Within PBEsol+D3(BJ), HgSTe₄ (Pmmn) is found to have a computed band gap of 0.0 eV. Within HSE06@PBE, ordered Si₂.₅Ge₀.₅N₄ (Pm) (under uniaxial strain of +2.4% in the [010] direction) is found to have a computed band gap of 5.1 eV. zinc(II) selenide (ZnSe) (P4/nmm) was studied in HSE06, where its computed band gap equals 2.6 eV. As measured, ZnSe (sphalerite, F-43m) has a band gap of 2.58 eV (at Γ). Fe2Co4PbSi (R-3m) (-0.5% biaxial strain in the (0001) plane) was studied in PBEsol, where its computed band gap equals 0.0 eV. ZrGe3O8 (Cmmm) was studied in B3LYP, where its computed band gap equals 4.0 eV. Within HSE06@PBE, YNbO4 (P2/c) (+1% biaxial strain in the (010) plane) is found to have a computed band gap of 5.4 eV. When unstrained YNbO4 (C2/c) is measured, the optical gap is 4.4 eV (luminescence excitation spectrum). cubic sodium tetrathioantimonate (under uniaxial strain of +2% in the [111] direction) was studied in WC, where its computed band gap equals 1.8 eV. ordered Al₀.₇₅In₀.₂₅As (P4̄3m) was studied in HSE06@PBE, where its computed band gap equals 2.1 eV.